Relaxed structures from a DFT study of a regular Si-Si bond near the interface of SiO2 on Si(001) (model 2)

They can include metastable forms and reference structures, such as a clean host or a free molecule. Learned potentials proposed many of the starting structures, and made any amorphous part.

A reaction's end (H7O84Si167, charge +1), relaxed in HSE06:
258
Lattice="12.1738 0 0 0 12.1738 0 0.0833 -0.0539 29.9199" pbc="T T T"
H 12.102 8.156 0.067
Si 9.051 6.942 0.233
Si 7.033 10.743 0.547
Si 4.105 5.251 0.682
O 7.837 7.923 0.689
Si 0.931 0.404 0.839
O 8.597 5.568 0.952
Si 10.053 3.007 1.108
O 3.886 6.799 1.085
Si 11.148 7.747 1.11
H 3.525 1.224 1.164
Si 4.912 1.752 1.244
Si 0.012 4.097 1.233
O 2.044 11.427 1.168
Si 10.912 11.637 1.286
O 2.984 9.098 1.904
Si 7.31 8.843 1.956
Si 6.153 0.046 2.224
Si 1.128 2.337 2.304
Si 8.734 4.587 2.253
Si 4.74 3.757 2.379
Si 3.542 7.652 2.43
Si 9.922 1.148 2.497
Si 12.046 6.065 2.48
Si 10.992 9.647 2.483
Si 2.514 10.561 2.469
Si 6.737 4.269 3.547
Si 5.587 8.006 3.522
Si 7.93 0.658 3.646
Si 9.028 9.188 3.631
Si 4.357 11.493 3.622
Si 2.956 3.003 3.682
Si 1.792 6.675 3.711
Si 10.27 5.456 3.836
Si 0.635 10.218 3.839
Si 11.648 1.814 3.882
Si 6.129 6.126 4.901
Si 3.678 1.162 4.975
Si 7.306 2.475 4.997
Si 4.938 9.715 5.027
Si 8.491 10.993 5.025
Si 2.39 4.835 5.051
Si 9.635 7.35 5.051
Si 0.047 12.105 5.131
Si 10.971 3.654 5.165
Si 1.221 8.426 5.176
Si 4.289 5.478 6.306
Si 1.894 0.562 6.415
Si 5.484 1.828 6.351
Si 9.11 3.031 6.427
Si 7.853 6.702 6.407
Si 11.498 7.885 6.434
Si 3.102 9.092 6.407
Si 6.704 10.36 6.409
Si 10.335 11.538 6.404
Si 0.617 4.27 6.487
Si 6.093 0.012 7.737
Si 4.88 3.659 7.712
Si 3.679 7.268 7.742
Si 9.738 1.191 7.759
Si 1.251 2.396 7.766
Si 8.499 4.871 7.761
Si 12.141 6.088 7.815
Si 7.277 8.529 7.767
Si 10.937 9.726 7.779
Si 2.481 10.919 7.771
Si 7.919 0.583 9.104
Si 11.585 1.776 9.109
Si 3.067 3.037 9.109
Si 6.686 4.247 9.117
Si 10.317 5.459 9.148
Si 1.832 6.712 9.115
Si 5.462 7.915 9.125
Si 9.107 9.118 9.118
Si 0.62 10.33 9.108
Si 4.289 11.573 9.114
Si 2.44 4.872 10.448
Si 3.667 1.205 10.483
Si 7.286 2.387 10.455
Si 10.943 3.596 10.45
Si 6.098 6.097 10.464
Si 9.725 7.315 10.48
Si 1.225 8.533 10.497
Si 4.866 9.756 10.477
Si 8.525 10.945 10.479
Si 12.195 12.132 10.499
Si 9.116 2.956 11.795
Si 0.597 4.247 11.773
Si 4.275 5.48 11.801
Si 7.909 6.726 11.837
Si 11.543 7.937 11.84
Si 6.691 10.371 11.822
Si 1.857 0.566 11.86
Si 5.483 1.793 11.856
Si 3.043 9.186 11.853
Si 10.363 11.502 11.854
Si 1.243 2.439 13.121
Si 8.499 4.817 13.07
Si 12.12 6.067 13.112
Si 3.691 7.333 13.121
Si 9.712 1.134 13.191
Si 4.904 3.66 13.162
Si 7.344 8.602 13.19
Si 6.028 12.123 13.245
Si 10.983 9.724 13.304
Si 2.428 10.944 13.329
Si 11.595 1.79 14.433
Si 10.27 5.409 14.442
Si 1.803 6.735 14.35
Si 3.076 3.04 14.472
Si 6.748 4.262 14.511
Si 5.522 7.955 14.489
Si 7.866 0.521 14.569
Si 9.129 9.161 14.666
Si 0.6 10.353 14.748
Si 4.26 11.506 14.73
Si 2.535 4.981 15.664
Si 7.395 2.434 15.836
Si 10.972 3.59 15.766
Si 6.363 6.203 15.79
Si 9.395 7.109 15.818
Si 3.653 1.29 15.934
Si 1.169 8.351 15.935
Si 12.155 0.148 16.003
Si 4.834 9.559 16.085
Si 8.501 10.986 16.112
O 7.874 6.664 16.439
Si 0.606 4.491 16.932
Si 4.224 6.034 16.984
Si 11.492 7.288 17.05
Si 10.101 0.255 17.226
Si 5.545 1.998 17.164
Si 9.346 2.594 17.165
Si 1.789 0.94 17.329
Si 3.201 8.205 17.271
Si 6.721 10.027 17.488
O 12.098 5.861 17.567
O 5.306 3.35 18.035
O 5.972 0.864 18.241
H 2.148 11.993 18.232
Si 1.464 3.028 18.502
O 11.324 8.089 18.471
O 9.118 3.382 18.62
Si 4.271 4.42 18.661
O 2.99 8.475 18.887
O 2.895 3.639 19.021
Si 5.977 11.64 19.017
O 9.796 10.109 19.237
Si 7.184 8.51 19.31
Si 10.425 11.63 19.393
O 6.295 7.174 19.537
O 8.858 7.784 19.472
Si 10.357 8.667 19.564
O 4.497 11.357 19.61
H 8.841 6.833 19.67
O 0.493 2.951 19.797
O 11.986 11.591 19.864
O 4.916 4.958 20.048
Si 8.903 3.215 20.218
O 7.012 11.728 20.262
O 7.873 2.011 20.496
Si 2.945 8.303 20.495
O 9.586 0.072 20.626
H 7.186 9.274 20.57
Si 5.394 6.361 20.662
O 2.272 -0.018 20.757
O 10.313 2.888 20.917
O 8.271 4.54 20.939
Si 8.073 0.498 21.024
O 4.099 7.268 20.995
O 1.466 7.851 20.966
O 11.028 8.609 20.99
Si 3.614 11.26 20.958
Si 11.893 2.74 21.186
O 3.23 9.717 21.192
Si 0.705 12.056 21.156
O 0.126 1.274 21.72
O 11.714 6.338 21.838
Si 0.072 7.856 21.778
O 6.345 5.992 21.92
O 4.497 11.725 22.212
O 0.106 3.81 22.311
Si 7.373 4.782 22.303
O 0.627 10.946 22.294
H 7.901 0.376 22.47
O 6.629 3.41 22.733
Si 12.017 5.242 22.983
O 0.138 8.61 23.207
O 8.293 5.223 23.557
Si 12.229 10.192 23.587
O 4.998 1.564 23.708
O 1.166 5.754 23.722
Si 4.599 0.006 23.756
O 10.714 10.714 23.81
Si 6.129 2.636 24.078
O 10.832 5.278 24.055
O 3.162 11.932 24.446
Si 9.431 4.782 24.638
O 5.725 11.373 24.566
O 9.542 3.172 24.749
O 7.337 1.854 24.826
O 8.209 10.627 24.776
O 0.988 10.499 24.868
O 5.482 3.743 25.04
O 3.245 5.231 25.02
O 5.623 6.345 24.955
O 6.331 8.867 24.957
Si 9.725 11.083 25.041
O 9.662 0.528 25.217
Si 1.663 5.399 25.208
Si 6.723 10.384 25.342
Si 8.836 1.903 25.454
Si 4.752 5.092 25.495
Si 2.4 10.99 25.509
O 0.989 3.976 25.628
Si 6.046 7.593 25.89
O 3.32 9.721 25.895
O 9.181 5.464 26.081
O 1.272 6.622 26.194
O 10.304 10.181 26.242
O 2.92 2.46 26.561
O 7.367 7.239 26.746
O 0.456 1.56 26.843
Si 1.388 2.909 26.789
O 4.84 7.895 26.916
O 2.145 11.763 26.896
O 8.77 2.202 27.033
O 6.645 10.557 26.964
O 4.747 5.138 27.106
H 3.624 2.613 27.197
Si 8.265 6.02 27.299
Si 3.73 8.991 27.29
O 12.018 8.504 27.5
Si 1.087 7.429 27.59
Si 11.128 9.874 27.588
Si 0.9 0.231 27.691
O 7.302 4.801 27.775
O 2.421 8.292 27.923
O 12.007 11.207 27.856
O 5.424 2.904 28.098
O 1.162 3.693 28.164
Si 5.768 4.493 28.162
O 5.48 0.282 28.288
O 4.428 10.028 28.329
Si 5.829 10.862 28.363
O 9.294 0.149 28.526
O 9.136 6.583 28.544
Si 8.87 1.709 28.554
O 0.913 6.277 28.729
O 10.012 9.788 28.779
Si 5.851 1.659 29.059
O 1.265 0.731 29.188
O 7.444 1.794 29.299
Si 1.303 4.794 29.314
O 9.853 2.65 29.421
O 5.473 5.119 29.61
Si 9.399 11.089 29.608
O 2.863 4.742 29.791
